Calculated properties

Calculations on BaLa3Ru [Pmmm] with r2SCAN yield an absorptive part of the interband relative permittivity at 3 eV of 12 and an absorptive part of the interband relative permittivity at 5 eV of 3.6.
Calculations on EuFKO4S [P-1] with r2SCAN yield a principal EFG component Vzz at the K site of 2.07 ×10²¹ V/m², a quadrupole asymmetry parameter for potassium of 0.94, an absolute value of the nuclear quadrupole coupling constant of potassium of 3.02 MHz, a highest K NQR frequency of 1.72 MHz, a principal EFG component Vzz at the Eu site of -10.4 ×10²¹ V/m² and a quadrupole asymmetry parameter for europium of 0.57.
Calculations on strontium cobalt oxide (Sr2CoO4) [Cmce] with r²SCAN+U yield a computed Eg^dir of 0.91 eV.
With r2SCAN, we obtain for lutetium magnesium germanide (Lu2MgGe2) [P4/mbm] an average net Bader charge per Lu atom of 1.44 e, an average net Bader charge per Mg atom of 1.16 e and an average net Bader charge per Ge atom of -2.02 e.
With r2SCAN, we obtain for calcium copper nitride (CaCuN) [Cmcm] a heat of formation of -0.58 eV atom⁻¹.
With r2SCAN, we obtain for the Fe-Ir-Zn compound FeIr6Zn [P4/mmm] a NN Fe–Ir separation of 2.68 Å, a distance between nearest iridium atoms of 2.68 Å and a NN Ir–Zn separation of 2.70 Å.
Calculations on tantalum nickel selenide (TaNiSe3) [P21/m] with r²SCAN+rVV10 yield an average net Bader charge per Ni atom of 0.24 e, an average net Bader charge per Ta atom of 1.77 e and an average net Bader charge per Se atom of -0.67 e.
With r²SCAN+U shifted to the HSE06 gap, we obtain for strontium vanadium oxide (Sr3V2O6) [P-1] a computed onset–gap separation (E_onset − E_gap) of 0.14 eV, a threshold energy for direct absorption of 10 per micrometer of 2.74 eV, a direct-transition absorption coefficient α(589 nm) of 0.00 per μm and a photovoltaic efficiency limit of a 0.5 μm film from direct optical transitions of 9.0 %.
Calculations on CaRhIrGe2 [I-4m2] with r2SCAN (remark: metallic, and in good metals electrons carry most of the heat) yield a ratio of bulk to shear moduli (K/G) of 1.75, a longitudinal sound velocity of 4.90 km/s, a transverse wave speed cT of 2.79 km/s, a mean sound speed of 3.10 km/s, a Debye temp. of 353 K and a κ_min of 0.85 W/(m K).
With r2SCAN, we obtain for Sc2Pt4Al3 [Cmce] a worst-axis resistivity scaling figure of merit ρ0 × λ of 27.4 ×10⁻¹⁶ Ω m².
With r2SCAN, we obtain for RhTi3Se6 [R-3] a L* value of 68, an a* of 2, a color parameter b* of -1 and a C*ab of 2.
With r²SCAN+rVV10, we obtain for LiBiOS [Pca21] a distance to the convex hull of 55 meV atom⁻¹, an atomisation energy per atom of 3.76 eV atom⁻¹, a ρ_calc of 5.92 g/cc and an E_form (SOC) of -1.154 eV atom⁻¹.
With r2SCAN, we obtain for lanthanum zinc telluride (La5Zn2Te) [I4/mcm] a worst-axis resistivity scaling figure of merit ρ0 × λ of 42.8 ×10⁻¹⁶ Ω m² and a current spin polarization of 17 %.
With r2SCAN, we obtain for palladium aluminum telluride (Pd5AlTe) [P4/mmm] a worst-axis resistivity scaling figure of merit ρ0 × λ of 20.3 ×10⁻¹⁶ Ω m².
Calculations on As3MnS6Tl [P31c] with r2SCAN yield a hole eff. mass (ab plane) of 6.4 m0 and a hole effective mass along the c axis of 3.2 m0.
With r²SCAN+rVV10, we obtain for Ba2Se4Te [P21/m] a NN Te–Se separation of 2.51 Å and a NN Ba–Se separation of 3.24 Å.
Calculations on the La-Rh-Pd-In compound LaRhPdIn [P-6m2] with r2SCAN yield a volume per atom of 21.6 A^3/atom.
With r²SCAN+rVV10, we obtain for Nb2SiTe4 [P2/m] an average net Bader charge per Nb atom of 1.11 e, an average net Bader charge per Si atom of -0.14 e and an average net Bader charge per Te atom of -0.52 e.
Calculations on barium bismuth selenide (Ba4BiSe2) [I41/amd] with r²SCAN+rVV10 yield a heat of formation of -1.70 eV atom⁻¹.
Calculations on VO(AsO4) [Cc] with r2SCAN yield an electron band mass of 3.40 m0.
Calculations on C4K2N4PdS4 [P21/c] with r2SCAN yield a principal EFG component Vzz at the K site of -1.28 ×10²¹ V/m², a quadrupole asymmetry parameter for potassium of 0.80, an absolute value of the nuclear quadrupole coupling constant of potassium of 1.87 MHz and a highest K NQR frequency of 1.03 MHz.
Calculations on the Ba-Cu compound Ba3Cu2 [P4/mbm] with r2SCAN yield a plasma frequency of 2.14 eV, a r.m.s. Fermi speed of 3.42 ×10⁵ m/s, a resistivity–mean free path product (ρλ) of 38.2 ×10⁻¹⁶ Ω m², a smallest intraband plasma frequency of 2.00 eV, a highest plasma frequency ωp in any direction of 2.40 eV and a product of resistivity and electron mean free path along the most favourable axis of 30.6 ×10⁻¹⁶ Ω m².
With r²SCAN+U, we obtain for zinc chromium vanadium oxide (ZnCr2VO6) [P1] an effective density of states at the valence band edge at 300 K of 4.7e+20 cm⁻³, a splitting between the top valence band and the next same-spin band of 0.51 eV and an absolute VBM↑–VBM↓ separation of 1.60 eV.
Calculations on CoO5SbSr [C2/c] with r²SCAN+U yield a magnetic moment of 0.00 μB per atom.
With r²SCAN+rVV10, we obtain for CsS5SiTa [P-1] a distance to the convex hull of 0.0 meV atom⁻¹, an atomisation energy per atom of 4.83 eV atom⁻¹, a ρ_calc of 4.10 g/cc and an E_form (SOC) of -1.167 eV atom⁻¹.
Calculations on the Y-Pt-Al compound Y10PtAl3 [P63/mmc] with r2SCAN yield an Y 4d partial density of states at the Fermi level per eV per Y atom of 0.79, a Pt 5d partial density of states at the Fermi level per eV per Pt atom of 0.10 and an Al 3p partial density of states at the Fermi level per eV per Al atom of 0.35.
Calculations on C3H3N5O4 [P21/c] with r²SCAN+rVV10 shifted to the HSE06 gap yield a 589 nm refractive index along an indicatrix axis inclined at 33° to a of 1.63, a n (λ = 589 nm, E at 47° to c) of 1.80 and a refractive index n along [010] at λ = 589 nm of 1.92.
With r2SCAN, we obtain for the In-Ga-Al compound In3Ga9Al2 [Immm] a computed energy band gap of 0.00 eV.
Calculations on cesium potassium lead iodide (Cs3K3PbI8) [R-3m] with r²SCAN+rVV10 yield a heat of formation of -1.52 eV atom⁻¹.
With r2SCAN, we obtain for the Ti-Ni-Rh-Sn compound TiNiRhSn [F-43m] an average net Bader charge per Ti atom of 1.45 e, an average net Bader charge per Ni atom of -0.47 e, an average net Bader charge per Rh atom of -1.21 e and an average net Bader charge per Sn atom of 0.23 e.
Calculations on the Ba-Au-In compound BaAu4In6 [P-6m2] with r2SCAN yield a total DOS at the Fermi energy calculated with SOC of 0.34 per eV per atom.
With r2SCAN, we obtain for the Hf-Mn-Ir compound Hf2MnIr [P4/mmm] a reflectivity at 450 nm of 53 %, a reflectivity at 550 nm of 52 %, a reflectivity at 633 nm of 52 % and a reflectivity at 650 nm of 51 %.